Computed values

crystal  space group  system  lab value  theory  remark  result
chalcopyrite MgSiN$_{2}$  -  -  -  a fit to the RPA's screening (on r2SCAN's bands)  -  inverse screening length 1.40 Å⁻¹
Dy$_{3}$NiAl$_{3}$Ge$_{2}$(11$\bar{2}$1)  P$\bar{6}$2m, hexagonal  without spin polarization  -  r²SCAN  -  surface energy σ 1.31 J/m²
Cd$_{2}$PCl  I$\bar{4}$2d, tetragonal  -  -  r²SCAN  -  volume per atom 27.9 Å³/atom
Ti$_{3}$Co$_{2}$Cu$_{2}$Sb$_{4}$  P$\bar{4}$m2, tetragonal  -  -  r²SCAN  -  bulk modulus B 119 GPa
ZrBeB  P-6m2  spin-orbit: if heavy  -  r²SCAN  -  line resistivity at 8 nm linewidth and 300 K (square cross-section, r2SCAN with any spin-orbit coupling correction) 22.9 μΩ-cm
Ca$_{2}$BiSbO$_{6}$  P2$_{1}$/c, monoclinic  temperature: 600, bands: hse06, doping: 21  -  r2SCAN's bands fitted to HSE06's (with spin-orbit coupling)  -  E$_{g}$ used (HSE06+SOC, < 0 for band overlap) 3.12 eV
Ca2CuNi2V3O12  C2/c  -  -  r2SCAN+U  the magnetic order is undecided  maximum local magnetic moment 1.69 μ_B; saturation magnetic polarisation J$_{s}$ 0.00 T; min(E$_{non}$-FM) − E$_{FM}$ -1 meV per magnetic atom
Y$_{3}$S$_{4}$  I4/mmm, tetragonal  -  -  r²SCAN  -  magnetic moment 0.00 μ_B/atom
Ba$_{3}$Sc$_{2}$IrO$_{9}$  P$\bar{3}$m1, trigonal  -  -  r²SCAN  without LO-TO splitting  highest optical phonon frequency at Γ 771 cm⁻¹
BaPt$_{2}$Au  P6$_{3}$/mmc, hexagonal  -  -  r²SCAN  -  D$_{calc}$ 11.82 g/cm^3; atomisation energy per atom 4.82 eV per atom; Fermi-level density of states 0.526 per eV per atom
FeRu$_{3}$Si$_{4}$  R$\bar{3}$m, rhombohedral  -  -  r²SCAN  -  volume per atom 11.9 Å³/atom
Sc2MgIr2Sb2  R-3m  -  -  r²SCAN  -  D$_{calc}$ 7.80 g/cm^3; energy relative to competing phases 119 meV per atom; atomisation energy per atom 4.93 eV per atom; Fermi-level density of states 0.20 per eV per atom
brannerite-type MnV$_{2}$O$_{6}$  -  -  -  PBEsol+U, of the electrons alone, at long wavelengths  -  Δn 0.303; optical index n 2.558
ThNi$_{2}$Si$_{2}$(102)  I4/mmm, tetragonal  without spin polarization  -  r²SCAN  -  surface energy σ 1.70 J/m²
KLiZnSbP(100)  P4/nmm, tetragonal  -  -  r2SCAN+rVV10  -  work function Φ 3.21 eV
Pt$_{3}$Te$_{2}$  R$\bar{3}$m, rhombohedral  -  -  r2SCAN+D4  -  magnetic moment 0.00 μ_B/atom
ordered RbNaSnSbBr$_{0.5}$Cl$_{0.5}$  R3m, rhombohedral  temperature: 600, bands: hse06, carriers: electrons, doping: 19  -  phonons at Γ and the response to a field (r2SCAN)  -  ε$_{static}$ as supplied to AMSET 10.9; effective polar-optical-phonon (POP) energy 17 meV
PbS  P4/ncc  -  PbS (Fm-3m): formation enthalpy -100 kJ/mol, or -0.518 eV/atom (298 K)  optB86b-vdW  -  formation enthalpy -0.55 eV per atom
NaPt2S3  P-3m1  -  -  r2SCAN with the gap of HSE06, with independent particles  -  imaginary part of the film's refractive index at 193 nm 1.15; film refractive index at 193 nm 2.28
Ge$_{2}$AsSe  R$\bar{3}$m, rhombohedral  -  -  GGA-PBEsol  -  D$_{calc}$ 6.20 g/cm^3; energy relative to competing phases 76 meV per atom; Fermi-level density of states 0.54 per eV per atom
LiBaMgGaGeN$_{4}$  P2/m, monoclinic  -  -  r²SCAN  -  volume per atom 13.0 Å³/atom
Ba14CoHf12TaO42  P3m1  -  -  r2SCAN+rVV10  -  formation enthalpy -3.59 eV per atom
MnAu  P4/mmm, tetragonal  -  ordered moment 4.6 μB (CsCl type, tetragonally distorted at room temperature, for Mn, extrapolated to 0 K)  r²SCAN  -  maximum local magnetic moment 4.21 μ_B; saturation magnetic polarisation J$_{s}$ 0.00 T; magnitude of the spin polarization at the Fermi level 0.00 %; min(E$_{non}$-FM) − E$_{FM}$ -114 meV per magnetic atom
Nb6PbSi  F4132  -  -  r²SCAN  -  formation enthalpy -0.21 eV per atom
Zn$_{2}$Be$_{11}$S$_{12}$  C2, monoclinic  temperature: 300  -  Boltzmann equation in r2SCAN  -  average lattice thermal conductivity at room temperature from the Boltzmann transport equation with r2SCAN 22.44 W/(m K); minimum over directions of the r2SCAN lattice thermal conductivity (LTC) at room temperature 4.37 W/(m K); lattice thermal conductivity anisotropy κ$_{max}$/κ$_{min}$ at room temperature (r2SCAN) 7.3; r2SCAN average phonon linewidth-to-frequency ratio at room temperature 0.7 %; wave-like tunneling fraction of the lattice thermal conductivity at room temperature from the Boltzmann transport equation with r2SCAN 2.76 %
Mg2CuAgSb2  I-4c2  temperature: 300  -  Boltzmann equation in the hybrid HSE06  -  mean fractional phonon linewidth ⟨Γ/ω⟩ at room temperature from HSE06 4.2 %; off-diagonal share of the phonon thermal conductivity at room temperature calculated with HSE06 26 %
AgCu$_{2}$PSe$_{4}$  I$\bar{4}$2m, tetragonal  -  -  HSE  -  calculated E$_{gap}$ 1.26 eV
Gd$_{2}$O$_{3}$  C2/m, monoclinic  -  Gd2O3 (Ia-3): band gap 5.3 eV (approximate)  HSE  -  calculated E$_{gap}$ 5.32 eV
YScO2S  P3m1  temperature: 300, grain: 20  -  Boltzmann equation in PET-MAD, on a structure that the potential relaxed and DFT didn't  -  fractional contribution of the wave-like channel to κ$_{ph}$ at room temperature from the BTE using a machine-learning potential (MLP) 1.88 %; τ$_{4ph}$⁻¹/τ$_{tot}$⁻¹ for heat-carrying phonons at room temperature (machine-learned potential, Boltzmann equation) 5.0 %; κ-weighted median phonon MFP (MLIP, BTE, 300 K) 22.2 nm; a-axis lattice thermal conductivity at room temperature (BTE, machine-learned potential) 9.87 W/(m K); κ$_{L}$ along b at room temperature (BTE, MLIP) 9.87 W/(m K); κ$_{L}$ along c at room temperature (MLIP-BTE) 6.79 W/(m K)
Mn4Sb2S7  P-1  -  -  r2SCAN+rVV10  -  maximum local magnetic moment 4.28 μ_B; saturation magnetic polarisation J$_{s}$ 0.00 T; min(E$_{non}$-FM) − E$_{FM}$ -72 meV per magnetic atom
Sc$_{2}$Ru$_{3}$Si(10$\bar{1}$1)  P6$_{3}$/mmc, hexagonal  -  -  r²SCAN  -  surface energy σ 1.99 J/m²
sulvanite-type Cu$_{3}$VSe$_{4}$  -  -  -  r²SCAN  -  magnetic moment 0.00 μ_B/atom